{"formula": "Cs₃TaS₄", "sg": "I-43m, #217", "xc": "r²SCAN", "E_form [eV per atom]": -1.48}
{"formula": "Li₄Ni₃SnO₈", "sg": "C2/m, #12", "xc": "r2SCAN+U", "E_form [eV per atom]": -1.69}